Within SevenNet-l3i5 (machine-learned potential), Co4FeRe5 [P4/mmm, No. 123] is found to have an elastic modulus C11 of 185.6 GPa, an elastic modulus C12 of 252.5 GPa, an elastic modulus C13 of 235.3 GPa, an elastic modulus C33 of 577.1 GPa and an elastic modulus C44 of 134.8 GPa. SnMoTi2 [P42/mmc, No. 131] was studied in HSE06, where its theoretical bandgap energy equals 0.00 eV. Within HSE06, BeHgMg2Te4 [P3m1, No. 156] is found to have a ρ of 5.104 g/cm^3, an average nearest-neighbor distance of 2.672 Å, a lattice constant a of 4.429 Å, a c-axis lattice parameter of 14.72 Å and an average distance from the Be site to its 4 nearest neighbors of 2.600 Å. GaMg2SbN4 [Pm, No. 6] was studied in PBEsol, where its mean atomic volume equals 13.0 A^3/atom. Within HISS, C20H8Cl4N2 [P21/c, No. 14] (external pressure of 2 GPa) is found to have a theoretical bandgap energy of 0.86 eV. Ni4Ir [I4/mmm, No. 139] was studied in PBEsol, where its lowest zone-centre optic mode frequency (negative when imaginary) equals 109.1 cm-1. NbSn2PtTe7Se [Pm] (-2.25% uniaxial strain along [001], other dimensions held) was studied in r2SCAN, where its D(E) averaged from about 0.4 eV below to about 0.4 eV above EF equals 0.493 states/eV per atom. Within non-SCC DFTB+LJ (tight binding), C32H16O6 [P21/c, No. 14] (external pressure of 3 GPa) is found to have a theoretical direct gap Eg,dir of 2.401 eV.